Simulation summary

SiH₃SiH₂ adsorbed on a (0001) ruthenium surface already carrying 1.9 acetylacetonate groups per square nanometer, 1.59 nm² cell, acac: acetylacetonate by rev-vdW-DF2 (remark: an adsorbate has partly split; an adsorbed state may be short-lived) → shortest Si–Ru bond length between adsorbate and surface 2.34 Å, shortest H–Ru bond length between adsorbate and surface 1.69 Å, largest Si-H bond length inside the adsorbate 1.83 Å, d(Si–Si) in the adsorbate 2.88 Å